[r²SCAN+rVV10] ZnBa2Se3 [Pnma]: shear modulus = 24 GPa, Young's modulus = 61 GPa
[r²SCAN] TaTi2Hf3N6 [C2/m]: shear modulus = 174 GPa, Young's modulus = 436 GPa
[r²SCAN+D4] Zr4P3Te2 [P-3m1]: shear modulus = 32 GPa, Young's modulus = 81 GPa
[r²SCAN] half-Heusler HfPtGe [F-43m]: shear modulus = 68 GPa, Young's modulus = 179 GPa
[r²SCAN] AlSiCN [Pmc21]: shear modulus = 163 GPa, Young's modulus = 391 GPa
[r²SCAN] MgSb2Se4 [R-3m]: shear modulus = 16 GPa, Young's modulus = 40 GPa
[r²SCAN] SnScS3 [P3_112]: shear modulus = 28 GPa, Young's modulus = 68 GPa
[r²SCAN] Zn2LaSi2 [I4/mmm]: shear modulus = 40 GPa, Young's modulus = 105 GPa
[r²SCAN] WO3 [I23]: shear modulus = 31 GPa, Young's modulus = 74 GPa
[r²SCAN] TaBa2O4 [I4/mmm]: shear modulus = 57 GPa, Young's modulus = 149 GPa
[r²SCAN+U] CaV2O4 [P21/c]: shear modulus = 101 GPa, Young's modulus = 257 GPa
[r²SCAN] Zr4N5 [I4/m]: shear modulus = 129 GPa, Young's modulus = 321 GPa
[GGA-PBEsol] Pt3CdO4 [Pm-3n]: shear modulus = 46 GPa, Young's modulus = 130 GPa
[r²SCAN] TiGe2 [P6222]: shear modulus = 100 GPa, Young's modulus = 236 GPa
[r²SCAN] Cu2BN [R3m]: shear modulus = 52 GPa, Young's modulus = 129 GPa
[r²SCAN+rVV10] ZnBe3Se4 [P63mc]: shear modulus = 47 GPa, Young's modulus = 117 GPa
[r²SCAN] Be5Ni3Co [P3m1]: shear modulus = 118 GPa, Young's modulus = 293 GPa
[r²SCAN+rVV10] Mg7Sn2Sb2 [R-3m]: shear modulus = 24 GPa, Young's modulus = 62 GPa
[r²SCAN] Sc2Mg5O8 [I4/mmm]: shear modulus = 123 GPa, Young's modulus = 296 GPa
[r²SCAN] AlMnCo2 [Fm-3m]: shear modulus = 118 GPa, Young's modulus = 296 GPa
[r²SCAN+U] Ti3Ni5O12 [R-3]: shear modulus = 95 GPa, Young's modulus = 246 GPa
[r²SCAN] CoFeB2 [Pmn2_1]: shear modulus = 145.4 GPa, Young's modulus = 368 GPa
[r²SCAN+U] β-diiron trioxide: shear modulus = 83 GPa, Young's modulus = 219 GPa [experimental value: Fe2O3 (hematite, R-3c): Young's modulus = 200 GPa (approximate); Fe2O3 (trigonal, R-3c): shear modulus = 93 GPa (293 K, polycrystal average from single-crystal data)]
[r²SCAN] Ba2Si3O12Te2 [P2_13]: shear modulus = 47 GPa, Young's modulus = 118 GPa
[r²SCAN] LaPb2NaSe4 [Imma]: shear modulus = 25 GPa, Young's modulus = 62 GPa
[r²SCAN] orthorhombic sodium metatantalate [Pnma]: shear modulus = 103 GPa, Young's modulus = 247 GPa
[r²SCAN+rVV10] VSi2N4 [P63/mmc]: shear modulus = 91 GPa, Young's modulus = 222 GPa
[r²SCAN] calcium monoaluminate (CaAl2O4) [P2_1]: shear modulus = 50 GPa, Young's modulus = 126 GPa
[r²SCAN+rVV10] Al6Sb4Te3 [Imm2]: shear modulus = 21 GPa, Young's modulus = 52 GPa
[r²SCAN] ZnBe2Po3 [Fdd2]: shear modulus = 29 GPa, Young's modulus = 72 GPa
[r²SCAN] Cu3ScS4 [I-42m]: shear modulus = 9 GPa, Young's modulus = 27 GPa
[r²SCAN] cubic caesium lithium molybdate: shear modulus = 14 GPa, Young's modulus = 37 GPa